Calculated properties

At the LDA level, Bi replacing In (site 1 of 2) in rhombohedral In3Te4 [R-3m, rhombohedral] (1 in 12) (remark: doubtful: it includes the strain energy of another functional's geometry) shows a substitution energy of 0.48 eV.
According to r²SCAN, Cu replacing Zn in chalcopyrite zinc tin arsenide (1 in 8) has a substitution energy of 0.97 eV.
At the r²SCAN level, In replacing Cd (site 1 of 3) in monoclinic Cd5S3Se2 [C2, monoclinic] (1 in 15) shows a substitution energy of 0.92 eV.
At the PBEsol level, Ge replacing Ga in tetragonal AlGa2As3 [I-4m2, tetragonal] (under -1.2% of biaxial strain in the (001) plane, 1 in 10) shows a substitution energy of 1.39 eV.
At the r²SCAN level, Zn replacing Au in tetragonal AuSr2 [I4/mcm, tetragonal] (1 in 8) shows a substitution energy of 1.41 eV.
At the PBEsol level, Sb replacing As in hexagonal AuTa4C2As [P-6m2, hexagonal] (1 in 4) shows a substitution energy of 1.60 eV.
According to LDA, Fe replacing Zn (site 1 of 3) in monoclinic Zn3Hg2Se5 [Cm, monoclinic] (1 in 9) (remark: doubtful: it includes the strain energy of another functional's geometry) has a substitution energy of 1.70 eV.
According to PET-OMat-S (machine-learned potential), Au substituting for Pd (14-fold site) in Mg2Pd4In3 [P-3m1] (1 in 16) has a substitution energy of 0.40 eV.
According to SG4, Sb replacing Te (site 1 of 4) in monoclinic ZrSeTe [Cm, monoclinic] (1 in 12) (remark: doubtful: it includes the strain energy of another functional's geometry) has a substitution energy of 1.31 eV.
At the HSE06 level, Si substituting for Sn in CaLa2CSn [P2/m] (1 in 6) (remark: doubtful: it includes the strain energy of another functional's geometry) shows a substitution energy of 1.18 eV.
According to LDA, Pb substituting for Bi (next to 1 Bi, 6 Ca and 1 Zn) in Ca2Zn2Bi3 [P-1] (1 in 12) (remark: doubtful: it includes the strain energy of another functional's geometry) has a substitution energy of 0.34 eV.
According to r²SCAN, Pb substituting for Al in ScTiCu4GaAl [P4/mmm] (1 in 4) has a substitution energy of 1.84 eV.
At the HSE06 level, Se substituting for P (site 3 of 3) in In2NP [Cm] (1 in 9) shows a substitution energy of -0.44 eV.
At the r²SCAN level, Ge replacing Si (site 1 of 3) in orthorhombic Ti5NbSi6 [Immm, orthorhombic] (1 in 12) shows a substitution energy of 0.20 eV.
According to r2SCAN+rVV10, S replacing Te in stannite HgCu2SiTe4 [I-42m, tetragonal] (1 in 16) has a substitution energy of -0.56 eV.
According to PBEsol, Sn substituting for Sb in Hf4AlC2Sb [P-6m2] (1 in 4) has a substitution energy of -0.14 eV.
At the r²SCAN level, Fe replacing Nb in cation-ordered rock salt lithium orthoniobate (1 in 4) shows a substitution energy of 6.34 eV.
According to rSCAN, W replacing Ta in rhombohedral TaHfC2 [R-3m, rhombohedral] (1 in 7) (remark: doubtful: it includes the strain energy of another functional's geometry) has a substitution energy of 1.72 eV.
At the r²SCAN level, Sb replacing Si (4-fold site) in tetragonal CuPd4Sr2Si3 [P-4m2, tetragonal] (1 in 12) shows a substitution energy of -0.43 eV.
According to LDA, Ca replacing Pd (site 3 of 3) in tetragonal palladium sulfide (1 in 16) (remark: doubtful: it includes the strain energy of another functional's geometry) has a substitution energy of -2.34 eV.
At the PBEsol level, Si substituting for Ge in GeBiTe3 [P-1] (1 in 6) shows a substitution energy of 0.37 eV.
At the HSE06 level, Al replacing Ge (site 3 of 3) in orthorhombic Ge3Si [Pmc21, orthorhombic] (1 in 24) (remark: doubtful: it includes the strain energy of another functional's geometry) shows a substitution energy of 0.63 eV.
According to SevenNet-0 (machine-learned potential), Pt replacing Ag in tetragonal In4AgAu [P4/mmm, tetragonal] (1 in 4) has a substitution energy of -1.31 eV.
According to PET-MAD-S 1.6 (machine-learned potential), Lu replacing Y (15-fold site) in orthorhombic Zn2AgY5 [Fmmm, orthorhombic] (1 in 20) has a substitution energy of 0.12 eV.
At the HSE06 level, Ag replacing In (site 1 of 2) in tetragonal In3Au4Sb [I4/mmm, tetragonal] (1 in 12) (remark: doubtful: it includes the strain energy of another functional's geometry) shows a substitution energy of 0.78 eV.
At the MACE-MPA-0 (machine-learned potential) level, Au replacing Ir in rhombohedral Ni3IrY2 [R-3m, rhombohedral] (1 in 4) shows a substitution energy of 0.39 eV.
According to r2SCAN+rVV10, Mn replacing Hg in zinc blende mercury selenide (1 in 16) has a substitution energy of -1.34 eV.
According to r²SCAN, Ni replacing Ir in tetragonal InRhIrZr [I-4m2, tetragonal] (1 in 8) has a substitution energy of 0.97 eV.
At the PET-MAD-S 1.6+D3(BJ) (machine-learned potential) level, Si substituting for Ge in MgGeAs2 [I-42d] (1 in 8) shows a substitution energy of -0.28 eV.
At the LDA level, Br replacing Cl (next to 3 K, 1 Rb and 2 Tl) in monoclinic TlK2RbCl4 [P2/m, monoclinic] (1 in 16) (remark: doubtful: it includes the strain energy of another functional's geometry) shows a substitution energy of 0.21 eV.
According to PBEsol, Y replacing La in orthorhombic PbAuLa [Cmc21, orthorhombic] (1 in 8) has a substitution energy of 0.21 eV.
According to r²SCAN, Lu replacing Mo in trigonal molybdenum phosphide [P3m1, trigonal] (1 in 18) has a substitution energy of -0.15 eV.